Ti₂CuAl [Pmmm] by EAM (force field) (remark: doubtful: it relaxed to a cell whose proportions differ from the given one's by over 8%) → V/N 16.1 Å³ per atom
Cd3Hg3Se5Te [P3m1] by SG4 → V/N 29.6 Å³ per atom
Ba2Nb3O8 [C2/m] by r²SCAN → V/N 15.6 Å³ per atom
ScHfN [P-6m2], at 5 GPa by PET-MAD-S 1.6 (machine-learned potential) → V/N 14.7 Å³ per atom